Formula & Space group & System & Method & Density of states within about 0.4 eV of the Fermi energy [states/eV per atom] \\
\hline
CaZn intermetallic & P6$_3$/mmc, No. 194 & substitutional magnesium on the zinc site (site 2 of 2), substituted fraction x = 1/16 & optPBE-vdW & 0.779 \\
SnSi$_5$C$_4$Ge$_2$ & Pm, No. 6 & - & HISS+SOC & 0.124 \\
B2 AlIr & Pm-3m, No. 221 & substitutional gold on the iridium site, substituted fraction x = 1/16 & hybrid DFT (HSE06) & 0.214 \\
HfZr12Zn3 & P4/mmm & neutral Zr-on-Zn antisite (site 1 of 2), 32-atom cell & DFT-PBEsol & 1.129 \\